Within r²SCAN, Rb$_2$PbNb$_2$O$_7$ (space group Imm2, No. 44) is found to have an electron occupation of the 4p subshell per rubidium atom of 6.0, a mean energy of the filled rubidium 4p states measured from the valence band edge of -9.42 eV, an electron occupation of the 6s subshell per lead atom of 1.8, a mean energy of the filled lead 6s states measured from the valence band edge of -5.00 eV, an electron occupation of the 6p subshell per lead atom of 0.9 and a mean energy of the filled lead 6p states measured from the valence band edge of -2.89 eV.